Calculated properties

We ran r2SCAN meta-GGA on Cr4S5 [Cmcm] and found that its volume is 16.7 Å³ per atom.
We ran r2SCAN+rVV10 on Zn3ZrS5 [Pnma] and found that its volume is 20.3 Å³ per atom.